## BaPdSiGe2 (I4mm), Sn-on-Ge substitution (SnGe), sublattice concentration 1/10
HSEsol results
density of states within about 0.4 eV of the Fermi level: 0.299 states/eV per atom